DFT-r2SCAN run on Au₈Sc₂Zn (space group Immm) finished: zz component of the Sc electric-field-gradient tensor in its principal axis system = -1.85 ×10²¹ V/m², asymmetry parameter of the electric field gradient at Sc = 0.50, Sc NQCC (absolute value) = 9.84 MHz, highest zero-field quadrupole resonance frequency of the Sc nuclei = 2.05 MHz, zz component of the Zn electric-field-gradient tensor in its principal axis system = 5.98 ×10²¹ V/m², asymmetry parameter of the electric field gradient at Zn = 0.26
r²SCAN+rVV10 run on CsRbTe₃Zr (space group C2/c) finished: zz component of the Cs electric-field-gradient tensor in its principal axis system = -5.08 ×10²¹ V/m², asymmetry parameter of the electric field gradient at Cs = 0.49, Cs NQCC (absolute value) = 0.421 MHz, highest zero-field quadrupole resonance frequency of the Cs nuclei = 0.088 MHz, zz component of the Rb electric-field-gradient tensor in its principal axis system = -3.24 ×10²¹ V/m², asymmetry parameter of the electric field gradient at Rb = 0.54
DFT-r2SCAN run on Au₄CuMg (space group C2/m) finished: zz component of the Mg electric-field-gradient tensor in its principal axis system = -0.41 ×10²¹ V/m², asymmetry parameter of the electric field gradient at Mg = 0.99, Mg NQCC (absolute value) = 1.97 MHz, highest zero-field quadrupole resonance frequency of the Mg nuclei = 0.523 MHz, zz component of the Cu electric-field-gradient tensor in its principal axis system = -1.27 ×10²¹ V/m², asymmetry parameter of the electric field gradient at Cu = 0.92
DFT-r2SCAN run on GeMg₂Pt₃ (space group P6₃/mmc) finished: zz component of the Mg electric-field-gradient tensor in its principal axis system = -1.21 ×10²¹ V/m², asymmetry parameter of the electric field gradient at Mg = 0.00, Mg NQCC (absolute value) = 5.82 MHz, highest zero-field quadrupole resonance frequency of the Mg nuclei = 1.75 MHz, zz component of the Ge electric-field-gradient tensor in its principal axis system = -8.40 ×10²¹ V/m², asymmetry parameter of the electric field gradient at Ge = 0.00
DFT-r2SCAN run on CaAgF4 (space group I41/a) finished: zz component of the Ag electric-field-gradient tensor in its principal axis system = -10.4 ×10²¹ V/m², asymmetry parameter of the electric field gradient at Ag = 0.00, zz component of the Ca electric-field-gradient tensor in its principal axis system = 0.77 ×10²¹ V/m², asymmetry parameter of the electric field gradient at Ca = 0.00, Ca NQCC (absolute value) = 0.761 MHz, highest zero-field quadrupole resonance frequency of the Ca nuclei = 0.163 MHz
DFT-r2SCAN run on YCmV₂O₈ (space group I4̄m2) finished: zz component of the Y electric-field-gradient tensor in its principal axis system = 2.48 ×10²¹ V/m², asymmetry parameter of the electric field gradient at Y = 0.00
DFT-r2SCAN run on NbPd₈ (space group I4/mmm) finished: zz component of the Nb electric-field-gradient tensor in its principal axis system = -1.08 ×10²¹ V/m², asymmetry parameter of the electric field gradient at Nb = 0.00, Nb NQCC (absolute value) = 8.39 MHz, highest zero-field quadrupole resonance frequency of the Nb nuclei = 1.40 MHz
r²SCAN+rVV10 run on C₁₁H₁₃N₂O₅PZn (space group P2₁) finished: zz component of the Zn electric-field-gradient tensor in its principal axis system = -2.80 ×10²¹ V/m², asymmetry parameter of the electric field gradient at Zn = 0.67, Zn NQCC (absolute value) = 8.25 MHz, highest zero-field quadrupole resonance frequency of the Zn nuclei = 2.30 MHz, zz component of the P electric-field-gradient tensor in its principal axis system = -1.28 ×10²¹ V/m², asymmetry parameter of the electric field gradient at P = 0.87
DFT-r2SCAN run on Co₂GaScY (space group Imm2) finished: zz component of the Co electric-field-gradient tensor in its principal axis system = 1.32 ×10²¹ V/m², asymmetry parameter of the electric field gradient at Co = 0.88, Co NQCC (absolute value) = 13.4 MHz, highest zero-field quadrupole resonance frequency of the Co nuclei = 2.63 MHz, zz component of the Ga electric-field-gradient tensor in its principal axis system = 9.09 ×10²¹ V/m², asymmetry parameter of the electric field gradient at Ga = 0.81
r²SCAN+rVV10 run on C₈H₈Br₂N₂OSTe (space group P1̄) finished: zz component of the S electric-field-gradient tensor in its principal axis system = -19.9 ×10²¹ V/m², asymmetry parameter of the electric field gradient at S = 0.32, S NQCC (absolute value) = 33.4 MHz, highest zero-field quadrupole resonance frequency of the S nuclei = 17.0 MHz
DFT-r2SCAN run on Al₂MnRh (space group P4/mmm) finished: zz component of the Mn electric-field-gradient tensor in its principal axis system = 0.59 ×10²¹ V/m², asymmetry parameter of the electric field gradient at Mn = 0.61, Mn NQCC (absolute value) = 4.70 MHz, highest zero-field quadrupole resonance frequency of the Mn nuclei = 1.32 MHz, zz component of the Rh electric-field-gradient tensor in its principal axis system = 5.91 ×10²¹ V/m², asymmetry parameter of the electric field gradient at Rh = 0.15
DFT-r2SCAN run on CaCuGe₂Mg (space group I4̄m2) finished: zz component of the Ca electric-field-gradient tensor in its principal axis system = 0.66 ×10²¹ V/m², asymmetry parameter of the electric field gradient at Ca = 0.00, Ca NQCC (absolute value) = 0.656 MHz, highest zero-field quadrupole resonance frequency of the Ca nuclei = 0.141 MHz, zz component of the Mg electric-field-gradient tensor in its principal axis system = -0.79 ×10²¹ V/m², asymmetry parameter of the electric field gradient at Mg = 0.00
DFT-r2SCAN run on P₅Sc₄Zr (space group Immm) finished: zz component of the Zr electric-field-gradient tensor in its principal axis system = -1.31 ×10²¹ V/m², asymmetry parameter of the electric field gradient at Zr = 0.21, Zr NQCC (absolute value) = 5.57 MHz, highest zero-field quadrupole resonance frequency of the Zr nuclei = 1.66 MHz
r²SCAN+rVV10 run on BKNa₂S₃ (space group Pmmn) finished: zz component of the K electric-field-gradient tensor in its principal axis system = -2.12 ×10²¹ V/m², asymmetry parameter of the electric field gradient at K = 0.30, K NQCC (absolute value) = 3.09 MHz, highest zero-field quadrupole resonance frequency of the K nuclei = 1.57 MHz, zz component of the Na electric-field-gradient tensor in its principal axis system = 0.80 ×10²¹ V/m², asymmetry parameter of the electric field gradient at Na = 0.10
r²SCAN+rVV10 run on RbInBr2 (space group P4/mmm) finished: zz component of the Rb electric-field-gradient tensor in its principal axis system = -0.015 ×10²¹ V/m², asymmetry parameter of the electric field gradient at Rb = 0.00, Rb NQCC (absolute value) = 0.048 MHz, highest zero-field quadrupole resonance frequency of the Rb nuclei = 0.024 MHz, zz component of the In electric-field-gradient tensor in its principal axis system = -0.43 ×10²¹ V/m², asymmetry parameter of the electric field gradient at In = 0.00
DFT-r2SCAN run on Y2Zn3Sn3 (space group Pmmm) finished: zz component of the Y electric-field-gradient tensor in its principal axis system = -0.75 ×10²¹ V/m², asymmetry parameter of the electric field gradient at Y = 0.32